First-principles data

With HSE06 on r2SCAN geometries, we obtain for W_Si at the C core of the vacancy-type Frank partial in silicon carbide (P6_3mc, no. 186) (polytype 4H, Burgers vector b = 1/4[0001], line sense ⟨11-20⟩, fault lying in (0001), best core structure located, defects 12.3 Å apart along the core) (remark: the same calculation in r2SCAN missed its lab check in Si) a binding energy to the dislocation (positive = attractive) for a mid-gap Fermi level, charge state 0 at the core and +1 in the bulk of 2.34 eV, a binding energy to the dislocation in charge state +1 (positive = attractive) of 2.14 eV and a binding energy to the dislocation in charge state 0 (positive = attractive) of 2.46 eV. With r²SCAN, we obtain for Rh on Si's site at the Frank partial of vacancy type in Si (Fd-3m) (Burgers vector 1/3⟨111⟩, line along ⟨110⟩, fault plane (111), core structure: 5/7 ring, with every atom fourfold, one defect per 15.4 Å of line) (remark: this method missed its lab check) a binding energy to the dislocation (positive = attractive) for a mid-gap Fermi level, charge state 0 at the core and +1 in the bulk of 1.42 eV, a binding energy to the dislocation in charge state +1 (positive = attractive) of 1.22 eV, a binding energy to the dislocation in charge state 0 (positive = attractive) of 1.46 eV and a binding energy to the dislocation in charge state -1 (positive = attractive) of 1.67 eV.